Calculated properties

r²SCAN gives diffusion of the pair of substitutional Cl and a vacancy on Al sites in bulk L12 Al3Sc (remark: not checked against measurements) an E_m of 1.60 eV.
PBEsol on r2SCAN geometries gives Mg(i) migration in TiSi in No. 62 (b < c < a) (remark: not checked against measurements) an activation energy for migration in the [010] direction of 1.64 eV, an E_m (3D) of 1.70 eV, a highest saddle-point energy along the Mg diffusion path relative to bulk Mg of 7.19 eV, a true interstitial energy above the ground-state configuration on a host lattice site of 0.23 eV and a diffusion barrier between interstitial sites, excluding paths that rest on a host atom's site of 1.41 eV.
r²SCAN gives diffusion of the interstitial C in bulk C54 TiSi2 (remark: this method missed its lab check) an E_m of 0.98 eV.
optB86b-vdW on r2SCAN geometries gives Bi diffusion via vacancies in IrSi in No. 62 (Si-site species + V_Si pair, cell setting with b < a < c) (remark: not checked against measurements; an upper bound; activation energies built on it missed their lab check) an activation energy for migration in the [010] direction of 1.55 eV, an upper bound on the barrier to 3D long-range migration, E_m of 3.18 eV and a highest transition-state energy among the impurity hops, referenced to the ground-state impurity–vacancy complex of 1.02 eV.
optB86b-vdW on r2SCAN geometries predicts that Y migration by the vacancy mechanism in IrAl in Pm-3m (on Ir's site, paired with a vacancy of Ir) (remark: not checked against measurements; an upper bound; activation energies built on it missed their lab check) has an E_m (3D) of 3.85 eV and a highest transition-state energy among the impurity hops, referenced to the ground-state impurity–vacancy complex of 1.44 eV.
PBEsol gives the Ir adatom on fcc Ir(210) (ideal cut) (remark: the same calculation in r2SCAN missed its lab check; this ideal face wouldn't be stable in equilibrium) a migration energy barrier in the [001] direction of 1.64 eV and a hopping barrier across [001] of 1.93 eV.
r²SCAN predicts that Be(i) migration in TaTiN2 in No. 141 (alloy with ordered site occupancies) (remark: not checked against measurements) has an activation energy for migration in the [100] direction of 1.78 eV, an E_m (3D) of 1.81 eV and a highest saddle-point energy along the Be diffusion path relative to bulk Be of 5.41 eV.
PBEsol gives diffusion of the pair of substitutional S and a vacancy on Ni sites in bulk MnP-type NiSi (remark: not checked against measurements) an E_m of 1.97 eV.
optB86b-vdW on r2SCAN geometries predicts that Pd diffusion via vacancies in AlOs in No. 221 (on the Al sublattice, in a pair with one Al vacancy) (remark: not checked against measurements; a lower, disordered structure isn't counted; an upper bound; activation energies built on it missed their lab check) has an E_m (3D) of 3.87 eV and a highest transition-state energy among the impurity hops, referenced to the ground-state impurity–vacancy complex of 1.15 eV.
RPBE gives diffusion of the pair of substitutional As and a vacancy on Si sites along the coincidence interface of tetragonal MoSi2(110) with Ta-terminated WC-type TaN(0001) (4:9 lattice match, 0.1° rotation, strains of 2.8% and 2.5% in TaN) (remark: the same calculation in r2SCAN missed its lab check; an idealized interface) an energy barrier to migration along [-111] of 1.95 eV, a migration energy barrier for the in-plane direction perpendicular to [-111] of 1.95 eV, a migration barrier along the easiest direction, referenced to bulk of 1.12 eV and a migration barrier in the easiest direction minus the bulk's, plus the segregation energy of -0.10 eV.
RPBE on r2SCAN geometries gives Mg(i) migration in MoSi2 in No. 139 (remark: not checked against measurements) an activation energy for migration within the (001) plane of 1.85 eV and an upper bound on the barrier to 3D long-range migration, E_m of 3.51 eV.
HSE06 gives Pt(i) migration in anatase (TiO2) (path: the lowest for long-range travel, charge +2) (remark: not checked against measurements) a migration energy of 1.77 eV, a migration volume (positive if pressure raises the barrier) of 4.0 Å³, a strain derivative of the migration barrier for biaxial strain in the (001) plane (tensile positive) of -4 meV/%, a smallest signed change in migration barrier per unit tensile strain over all orientations, uniaxial stress along [100] of -77 meV/% and a max. dE_m/dε over orientations (uniaxial stress ∥ [100], tensile ε > 0) of 74 meV/%.